Simulation summary

Task: estimate the r²SCAN+rVV10 result for a neutral carbon-site vacancy in yttrium nickel borocarbide (YNi2B2C) in No. 139 (cell size N_atoms = 30).
Answer: density of states within about 0.4 eV of the Fermi energy 0.391 states/eV per atom

Task: estimate the DFT-r2SCAN result for a carbon substitutional on nitrogen in HfZrN in No. 31 (on 1 of 8 sublattice sites).
Answer: density of states within about 0.4 eV of the Fermi energy 0.421 states/eV per atom

Q: What does PBE+U give for a vanadium substitutional on titanium in anti-CdI2-type dititanium monoxide in No. 164 (25% V substitution)?
A: The density of states within about 0.4 eV of the Fermi energy is 0.588 states/eV per atom.

Task: estimate the DFT-r2SCAN result for neutral antisite gallium on the yttrium sublattice in YGa2 in No. 191 (cell size N_atoms = 24).
Answer: density of states within about 0.4 eV of the Fermi energy 0.389 states/eV per atom

Task: estimate the DFT-r2SCAN result for a neutral tantalum-site vacancy in HfTa2C3 in No. 164 (cell size N_atoms = 24).
Answer: density of states within about 0.4 eV of the Fermi energy 0.216 states/eV per atom

Task: estimate the DFT-r2SCAN result for ordered Mg0.75Cd0.25Cu2 in No. 115.
Answer: density of states within about 0.4 eV of the Fermi energy 0.363 states/eV per atom

Q: What does LAK give for NbSi3C4 in P3m1?
A: The density of states within about 0.4 eV of the Fermi energy is 0.270 states/eV per atom.

Q: What does DFT-PBE give for NiAg in No. 123 (remark: doubtful)?
A: The density of states within about 0.4 eV of the Fermi energy is 1.119 states/eV per atom and the spin polarisation of the electronic states near the Fermi level is -45.47 %.

Task: estimate the DFT-r2SCAN result for ordered Ge0.5SiSn0.5C in No. 119.
Answer: density of states within about 0.4 eV of the Fermi energy 0.102 states/eV per atom

Q: What does optB88-vdW give for a tantalum substitutional on tungsten in MoPt2-type WPt2 (on 1 of 9 sublattice sites)?
A: The density of states within about 0.4 eV of the Fermi energy is 0.501 states/eV per atom.

Q: What does DFT (LDA) give for MgPd5P in No. 123 (remark: doubtful)?
A: The density of states within about 0.4 eV of the Fermi energy is 0.327 states/eV per atom.

Task: estimate the LAK result for a neutral nickel-site vacancy (site 1 of 2) in Ni3Fe in No. 139 (cell size N_atoms = 32).
Answer: density of states within about 0.4 eV of the Fermi energy 0.632 states/eV per atom, spin polarisation of the electronic states near the Fermi level -64.32 %, net spin magnetisation per cell 40.67 μ_B and largest local magnetic moment (spin contribution) 3.204 μ_B

Q: What does DFT-r2SCAN give for a selenium substitutional on nitrogen in InAlNSb in No. 160 (25% Se substitution)?
A: The density of states within about 0.4 eV of the Fermi energy is 0.176 states/eV per atom.

Q: What does GFN1-xTB (tight binding) give for Si2GeC in No. 115?
A: The density of states within about 0.4 eV of the Fermi energy is 0.112 states/eV per atom.

Task: estimate the DFT-PBEsol result for an iron substitutional on nickel in CaNiZnP2 in No. 119 (on 1 of 5 sublattice sites).
Answer: density of states within about 0.4 eV of the Fermi energy 0.434 states/eV per atom, spin polarisation of the electronic states near the Fermi level -2.59 %, net spin magnetisation per cell 1.2 μ_B and largest local magnetic moment (spin contribution) 1.121 μ_B

Q: What does PBE+D3(BJ) give for WTaS3Se in No. 156?
A: The density of states within about 0.4 eV of the Fermi energy is 0.357 states/eV per atom.